DFT results

Crystal  Space group  Case  Functional  net atomic charge of Mo from Bader analysis, defect charge state +1 [e]  net atomic charge of Mo from Bader analysis, defect charge state 0 [e]  net atomic charge of Mo from Bader analysis, defect charge state -1 [e]
ordered Ga0.75Al0.25P  P-43m  molybdenum on the aluminum site (Mo_Al), atomically ordered alloy  r²SCAN  1.08  0.95  0.81